First-principles data

According to PET-OMat-S (machine-learned potential), TiWNiCu (space group P4mm) has a shear modulus (Hill average) of 65.79 GPa, a Young's modulus (Hill average) of 175.7 GPa, an elastic constant C11 of 280.5 GPa, an elastic constant C12 of 143.2 GPa, an elastic constant C13 of 123.9 GPa and an elastic constant C33 of 260.2 GPa.
At the GGA-PBEsol level, Mn4CoCu7Al4 (space group P-43m) shows a volume of 12.3 Å³ per atom.
At the LDA level, a neutral calcium vacancy (V_Ca) (13-fold site) in Bi3Ca9N2 (space group P-3m1, #164) (vs. pure elements, 28 atoms/cell) shows a defect formation energy of 1.01 eV.
At the r²SCAN level, a neutral Ga vacancy in GaN (space group P42/mnm) (32-atom cell) shows a mean outward shift of the defect site's first shell of neighbours of 0.181 Å and a largest shift of a host atom of 0.224 Å.
According to r²SCAN, SnFeCu2S4 (space group P-42m, #111) has a density of states within about 0.4 eV of the Fermi level of 0.168 states/eV per atom and a largest spin moment on one atom of 3.190 μB.
At the GGA-PBEsol level, the (1 0 0) surface of Au2Pd6Pt (space group C2/m, #12) (8.3 Å thick) shows a density of states within about 0.2 eV of the Fermi level of 1.706 states/eV per atom.
At the EAM (force field) level, the (10-11) surface of hexagonal close-packed Al (15.3 Å thick) shows a surface energy of 0.90 J/m². Experimentally, Al (Fm-3m) has a mean surface energy of 1.1 J/m² (300 K, approximate).
At the LDA level, lead substituting for tantalum (Pb_Ta) in Mo2WTa2Si3 (space group C2/c, #15) (site fraction 1/8) shows a density of states within about 0.4 eV of the Fermi level of 0.555 states/eV per atom.
According to GGA-PBEsol, titanium substituting for yttrium (Ti_Y) in ZrYN2 (space group P4/mmm, #123) (site fraction 1/8) has a substitution energy of 0.29 eV.
At the OFR2 level, GaAg2PdF6 (space group P-1, #2) (remark: doubtful: the average over energy may be far from the value at the Fermi level itself, and can even change the other way) shows a density of states within about 0.4 eV of the Fermi level of 0.279 states/eV per atom.
According to r²SCAN, a neutral zirconium vacancy (V_Zr) in Ta2Zr3Ge3 (space group P6_3/mcm, #193) (simulation box of 32 atoms) has a density of states within about 0.4 eV of the Fermi level of 0.450 states/eV per atom.
According to HSE06, the (11-20) surface of KLuO2 (space group R-3m) (8.4 Å film) has an ionization potential of 4.35 eV.
At the GGA-PBEsol level, Nb substituting for Zn in stannite Cu2ZnSiTe4 (space group I-42m) (1 in 4) (remark: doubtful: the moment doesn't fit the electron count, so bands are partly filled on this k-mesh) shows a net spin moment of the cell of 0.740 μB and a largest spin moment on one atom of 0.511 μB.
According to HSE06, the (1 0 1) surface of PtMo (space group P4/mmm, #123) (4.5 Å thick) has a theoretical band gap of 0.00 eV.
At the r²SCAN level, GaAlCuAgSe4 (space group Pm, #6) shows an energy of formation of -0.61 eV per atom.
At the r²SCAN level, the (11-20) surface of SnPbPo2 (space group R-3m, #166) (9.2 Å thick) shows an electron affinity of 3.93 eV.
According to GGA-PBEsol, Sc3HfTiN4 (space group C2/m) has a density of states within about 0.4 eV of the Fermi level of 0.360 states/eV per atom and an energy of mixing from Sc3Hf2N4 and Sc3Ti2N4 in the R-3m structure of 7.895 meV/atom.
According to r²SCAN, Be2Ge2PSbAs2 (space group C2, #5) has a mean electron mass of 0.32 electron masses.
According to HSE06, Zn3PdPt2Zr3 (space group P31m, #157) has a density of states within about 0.4 eV of the Fermi level of 0.512 states/eV per atom.
At the HSE06 level, the (0001) surface of PtFe3 (space group R-3m, #166) (5.2 Å thick) shows a net moment of 2.44 μB per atom.
According to HSE06, the (0 0 1) surface of ZnSiO3 (space group Pnma, #62) (9.6 Å thick) has a surface energy of 1.18 J/m².
At the LDA level, Ge2TeSe2S4 (space group C2/m) (remark: doubtful: it includes the strain energy of another functional's geometry) shows an energy of mixing from Ge2TeSe6 and Ge2TeS6 in the C2/m structure of 17.59 meV/atom.
At the rev-vdW-DF2 level, Ge substituting for Si in beta-ZrSi (space group Cmcm) (1 in 12) (remark: doubtful: it includes the strain energy of another functional's geometry) shows a substitution energy of 0.36 eV.
At the HSE06 level, the (0 0 1) surface of NbTa4C5 (space group I4/m, #87) (6.7 Å thick) shows a work function of 3.50 eV.